HISS gives a Ge vacancy near the interface of SiO2 on Si0.75Ge0.25(110) strained to Si (2.8 Å into the Si0.75Ge0.25 from interface 1, at a site bonded to 4 Si) (remark: one site in one model; one charge is only metastable; the defect moves or rebonds away from this site; includes a wider rearrangement of the stack; not converged with the cell's size; the same calculation in HSE06 missed its lab check) a Fermi level position above the Si₀.₇₅Ge₀.₂₅ VBM where the stable charge state changes between +2 and 0 of -0.17 eV.